When triclinic CoSnF6·6H2O (space group P-1, triclinic) is calculated with r²SCAN+U+rVV10, the DOS effective mass m_d* of the conduction band is 0.57 m0, the effective DOS N_c (T = 300 K) is 1.1e+19 cm^-3, the energy distance to the next-lowest conduction band with the same spin orientation is 0.63 eV, the energy separation to the opposite-spin conduction band minimum is 0.02 eV, the hole DOS effective mass is 13 m0 and the effective density of states for holes at T = 300 K is 1.2e+21 cm^-3.

When orthorhombic NbAtCl3 (space group Immm, orthorhombic) is calculated with r²SCAN+rVV10, the DOS effective mass m_d* of the conduction band is 4.3 m0, the effective DOS N_c (T = 300 K) is 2.2e+20 cm^-3, the CB1–CB2 separation is 0.15 eV, the hole mass is 7.5 m0, the hole DOS effective mass is 13 m0 and the effective density of states for holes at T = 300 K is 1.2e+21 cm^-3.

We ran r²SCAN+U on triclinic Fe13O15 (space group P-1, triclinic) and found that its DOS effective mass m_d* of the conduction band is 20 m0, its effective DOS N_c (T = 300 K) is 2.2e+21 cm^-3, its energy distance to the next-lowest conduction band with the same spin orientation is 0.00 eV, its hole DOS effective mass is 24 m0, its effective density of states for holes at T = 300 K is 3e+21 cm^-3 and its separation of the two highest valence bands in the VBM spin channel is 0.00 eV.

We ran r²SCAN on NiCo3Cr8S16 (space group R3m) and found that its DOS effective mass m_d* of the conduction band is 9.1 m0, its effective DOS N_c (T = 300 K) is 6.9e+20 cm^-3, its energy distance to the next-lowest conduction band with the same spin orientation is 0.10 eV, its hole mass is 5.8 m0, its hole DOS effective mass is 10 m0 and its effective density of states for holes at T = 300 K is 8.3e+20 cm^-3.

We ran r²SCAN+rVV10 on orthorhombic C4H3BF2LiNO4 (space group Pnma, orthorhombic) and found that its DOS effective mass m_d* of the conduction band is 14 m0, its effective DOS N_c (T = 300 K) is 1.3e+21 cm^-3, its CB1–CB2 separation is 0.00 eV, its hole mass is 4.6 m0, its hole DOS effective mass is 15 m0 and its effective density of states for holes at T = 300 K is 1.4e+21 cm^-3.

We ran r²SCAN on orthorhombic Cu2MgSe2 (space group Pnnm, orthorhombic) and found that its DOS effective mass m_d* of the conduction band is 0.079 m0, its effective DOS N_c (T = 300 K) is 5.6e+17 cm^-3, its CB1–CB2 separation is 1.35 eV, its hole mass is 1.2 m0, its hole DOS effective mass is 1.5 m0 and its effective density of states for holes at T = 300 K is 4.4e+19 cm^-3.

When Sr2LuBiO6 (space group P21/c) is calculated with r²SCAN, the DOS effective mass m_d* of the conduction band is 0.62 m0, the effective DOS N_c (T = 300 K) is 1.2e+19 cm^-3, the CB1–CB2 separation is 0.02 eV, the hole mass is 2.2 m0, the hole DOS effective mass is 3.9 m0 and the effective density of states for holes at T = 300 K is 1.9e+20 cm^-3.

We ran r²SCAN on BaSF (space group C2/m) and found that its DOS effective mass m_d* of the conduction band is 3.7 m0, its effective DOS N_c (T = 300 K) is 1.8e+20 cm^-3, its CB1–CB2 separation is 1.46 eV, its hole mass is 3.3 m0, its hole DOS effective mass is 9.2 m0 and its effective density of states for holes at T = 300 K is 7e+20 cm^-3.

When Bi3O4F (space group C2) is calculated with r²SCAN, the DOS effective mass m_d* of the conduction band is 0.96 m0, the effective DOS N_c (T = 300 K) is 2.4e+19 cm^-3, the CB1–CB2 separation is 0.22 eV, the hole mass is 2.8 m0, the hole DOS effective mass is 4.6 m0 and the effective density of states for holes at T = 300 K is 2.5e+20 cm^-3.

When monoclinic NH4AsO2 (space group P21/c, monoclinic) is calculated with r²SCAN+rVV10, the DOS effective mass m_d* of the conduction band is 2.6 m0, the effective DOS N_c (T = 300 K) is 1.1e+20 cm^-3, the CB1–CB2 separation is 0.00 eV, the hole mass is 2.7 m0, the hole DOS effective mass is 4.7 m0 and the effective density of states for holes at T = 300 K is 2.6e+20 cm^-3.

We ran r²SCAN on elpasolite Rb2KInF6 and found that its DOS effective mass m_d* of the conduction band is 0.56 m0, its effective DOS N_c (T = 300 K) is 1e+19 cm^-3, its CB1–CB2 separation is 3.29 eV, its hole mass is 3.3 m0, its hole DOS effective mass is 19 m0 and its effective density of states for holes at T = 300 K is 2e+21 cm^-3.

We ran r²SCAN on PmHoO2Te (space group P21/m) and found that its DOS effective mass m_d* of the conduction band is 1.0 m0, its effective DOS N_c (T = 300 K) is 2.7e+19 cm^-3, its CB1–CB2 separation is 0.00 eV, its hole mass is 0.61 m0, its hole DOS effective mass is 2.2 m0 and its effective density of states for holes at T = 300 K is 8e+19 cm^-3.